We ran DFT-r2SCAN on B_C (next to 1 Hf, 2 Nb and 3 Ta) in NbTa2Hf2C5 (C2/m, monoclinic) (1-in-15 replacement) and found that its substitutional energy is 0.2 eV. We ran MACE-MPA-0 (machine-learned potential) on Ga substituting for Co in MnCoB4 (Pmm2) (1 in 4) and found that its substitutional energy is 2.4 eV. When Sb_S (site 3 of 3) in MoTiS3Se (P3m1, trigonal) (1-in-12 replacement) is calculated with PET-OMAD-S (machine-learned potential) (remark: doubtful: it includes the strain energy of another functional's geometry), the substitutional energy is 2.0 eV. We ran DFT-PBE on La_Sr in Pd2SrGe2 (I4/mmm, tetragonal) (1-in-5 replacement) and found that its substitutional energy is -0.6 eV. We ran MS2 on Ge_Al in wurtzite aluminum arsenide (1-in-18 replacement) (remark: doubtful: it includes the strain energy of another functional's geometry) and found that its substitutional energy is 2.0 eV. We ran DFT (LDA) on S_N (next to 3 In and 3 Sc) in ordered Sc0.75In0.25N (R-3m, rhombohedral) (1-in-16 replacement) (remark: doubtful: it includes the strain energy of another functional's geometry) and found that its substitutional energy is 1.7 eV. We ran rSCAN on Sn substituting for Sb in Al2AsSb (R3m) (1 in 7) (remark: doubtful: it includes the strain energy of another functional's geometry) and found that its substitutional energy is 1.5 eV. When In_Ti in RuTiO4 (Cmmm, orthorhombic) (1-in-4 replacement) is calculated with PET-OMat-S (machine-learned potential), the substitutional energy is 4.8 eV. When Sc_W (site 2 of 2) in HfW3S8 (P-6m2, hexagonal) (1-in-9 replacement) is calculated with PBE+D3(BJ), the substitutional energy is -0.6 eV. We ran DFT (LDA) on Sb_Pb (site 2 of 2) in SnCdPb4Te6 (P-3m1, trigonal) (1-in-12 replacement) (remark: doubtful: it includes the strain energy of another functional's geometry) and found that its substitutional energy is 1.1 eV. When P_Te in ordered ZnTe0.25Se0.75 (P-43m, cubic) (1-in-4 replacement) is calculated with DFT-PBE, the substitutional energy is 1.1 eV. We ran DFT-PBEsol on Ga substituting for Ge in Mg2TiGeO6 (R3) (1 in 4) and found that its substitutional energy is 1.9 eV. We ran DFT-PBEsol on Sb_Si (next to 1 Mo, 5 Pt and 2 Si) in Pt2MoSi3 (Pmc21, orthorhombic) (1-in-12 replacement) and found that its substitutional energy is 1.6 eV. We ran MACE-MPA-0 (machine-learned potential) on B_C (next to 6 Zr) in Al2TaZr3C2 (P3m1, trigonal) (1-in-8 replacement) and found that its substitutional energy is 1.0 eV. When Hf_Y (next to 1 Co) in Bi2AgCoY2 (R3m, rhombohedral) (1-in-8 replacement) is calculated with DFT-PBEsol, the substitutional energy is 1.6 eV. We ran DFT-PBEsol on O_S in InTaS2 (P3m1, trigonal) (1-in-18 replacement) and found that its substitutional energy is -1.6 eV. When N substituting for O (site 2 of 6) in CuZnO2 (P3m1) (1 in 18) is calculated with DFT-PBEsol, the substitutional energy is 3.8 eV. We ran DFT-PBEsol on Ga_Si in beta-tin silicon (1-in-32 replacement) and found that its substitutional energy is 0.2 eV. We ran DFT-PBEsol on a vanadium substitutional on Ta in Nb2TaZrN4 (P3m1, trigonal) (1-in-4 replacement) and found that its substitutional energy is 0.4 eV. When N_Ge (next to 4 Ge) in ordered Si0.375Ge0.625 (P-43m, cubic) (1-in-20 replacement) is calculated with DFT-PBE, the substitutional energy is 2.0 eV. When Zr_Sc (site 2 of 2) in AlScYN3 (P1, triclinic) (1-in-4 replacement) is calculated with DFT-r2SCAN, the substitutional energy is 0.4 eV. When P_Se (site 4 of 4) in Ta2Hf3S6Se4 (P3m1, trigonal) (1-in-12 replacement) is calculated with PET-OMAD-S (machine-learned potential) (remark: doubtful: it includes the strain energy of another functional's geometry), the substitutional energy is 1.8 eV. We ran DFT-r2SCAN on Cd_Zn in IGZO (R3m, rhombohedral) (1-in-7 replacement) and found that its substitutional energy is 1.0 eV. We ran DFT-r2SCAN on Al_Zn in ordered MgZnSi0.5Ge0.5S4 (C2/m, monoclinic) (1-in-4 replacement) and found that its substitutional energy is -1.6 eV.